Relaxed structures from a DFT study of the reaction Al(C2H5)3* → Al(C2H5)2* + C2H5* on Al-terminated RuAl(100) precovered with 5.6 Cl per nm²

They can include metastable forms and reference structures, such as a clean host or a free molecule. Learned potentials proposed many of the starting structures, and made any amorphous part.

A slab (Al48Cl6Ru36), relaxed in rev-vdW-DF2 with the first 48 atoms held:
90
Lattice="10.7907 0 0 -4.1503 9.9606 0 0 0 30" pbc="T T F"
Al 0 0 6
Al 4.15 0.83 6
Al 8.3 1.66 6
Al 1.66 2.49 6
Al 5.81 3.32 6
Al -0.83 4.15 6
Al 3.32 4.98 6
Al 7.471 5.81 6
Al 0.83 6.64 6
Al 4.98 7.471 6
Al -1.66 8.3 6
Al 2.49 9.131 6
Ru 2.075 0.415 7.496
Ru 6.225 1.245 7.496
Ru -0.415 2.075 7.496
Ru 3.735 2.905 7.496
Ru 7.886 3.735 7.496
Ru 1.245 4.565 7.496
Ru 5.395 5.395 7.496
Ru -1.245 6.225 7.496
Ru 2.905 7.056 7.496
Ru 7.055 7.886 7.496
Ru 0.415 8.716 7.496
Ru 4.565 9.546 7.496
Al 0 0 8.993
Al 4.15 0.83 8.993
Al 8.3 1.66 8.993
Al 1.66 2.49 8.993
Al 5.81 3.32 8.993
Al -0.83 4.15 8.993
Al 3.32 4.98 8.993
Al 7.471 5.81 8.993
Al 0.83 6.64 8.993
Al 4.98 7.471 8.993
Al -1.66 8.3 8.993
Al 2.49 9.131 8.993
Ru 2.075 0.415 10.489
Ru 6.225 1.245 10.489
Ru -0.415 2.075 10.489
Ru 3.735 2.905 10.489
Ru 7.886 3.735 10.489
Ru 1.245 4.565 10.489
Ru 5.395 5.395 10.489
Ru -1.245 6.225 10.489
Ru 2.905 7.056 10.489
Ru 7.055 7.886 10.489
Ru 0.415 8.716 10.489
Ru 4.565 9.546 10.489
Al 10.755 0.012 11.993
Al 4.125 0.837 11.982
Al 8.31 1.654 11.994
Al 1.652 2.489 12.01
Al 5.821 3.315 11.971
Al -0.788 4.133 11.977
Al 3.315 4.995 11.988
Al 7.451 5.835 11.965
Al 0.838 6.636 11.982
Al 4.99 7.473 11.989
Al -1.65 8.289 11.975
Al 2.49 9.117 11.988
Ru 7.903 3.748 13.449
Ru 2.035 0.367 13.495
Ru 6.19 1.211 13.5
Ru 3.77 2.94 13.497
Ru 5.389 5.36 13.548
Ru -1.243 6.219 13.479
Ru 2.909 7.06 13.515
Ru 7.075 7.931 13.537
Ru 0.404 8.753 13.534
Ru -0.41 2.056 13.602
Ru 1.291 4.546 13.588
Ru 4.529 9.568 13.551
Al -0.818 4.158 14.785
Al 7.469 5.833 14.764
Al 0.824 6.665 14.794
Al 4.989 7.475 14.789
Al 4.074 0.868 14.898
Al 8.233 1.7 14.912
Al 1.741 2.425 14.913
Al 5.882 3.276 14.898
Al 3.339 5.016 15.017
Al -1.632 8.26 14.982
Al 2.47 9.106 15.003
Al 6.582 9.954 15.026
Cl 2.971 1.618 16.839
Cl 7.048 2.604 16.849
Cl -1.431 7.787 17.1
Cl 10.434 0.004 17.169
Cl 3.495 5.19 17.17
Cl 2.337 8.982 17.152
